Simulation summary

crystal, system, theory, remark, quadrupole coupling C_Q of ¹⁷O [MHz]
low-density amorphous InGaZnO4 (5.24 g/cm³), "O atom (bonded to 1 In, 1 Ga and 1 Zn; 3.40 Å from the defect) at an O vacancy (charge 0; the missing O was bonded to 2 Ga and 1 Zn; nearest metals Ga at 1.5 Å, Ga at 1.6 Å, Zn at 1.9 Å, Zn at 3.1 Å and Ga at 3.7 Å)", HSE06 on r2SCAN geometries, such values missed their lab check; a learned potential made the glass, 5.39